{"compound": "Cd2ScGe", "space_group": "P4/mmm, No. 123", "method": "PBEsol", "lowest q = 0 optical phonon frequency ν_opt (minus sign if imaginary) [cm^-1]": 78.53}
{"compound": "NiNbVO6", "space_group": "P1, No. 1", "method": "PBEsol", "lowest q = 0 optical phonon frequency ν_opt (minus sign if imaginary) [cm^-1]": 104.3}
{"compound": "La2NiP2", "space_group": "I4/mmm", "system": "+1.5% biaxial strain in the (100) plane", "method": "HSE06", "lowest q = 0 optical phonon frequency ν_opt (minus sign if imaginary) [cm^-1]": 65.59}
{"compound": "Cd2InPN4", "space_group": "Pmn2_1, No. 31", "method": "MACE-MPA-0 (machine-learned potential)", "lowest q = 0 optical phonon frequency ν_opt (minus sign if imaginary) [cm^-1]": 67.58}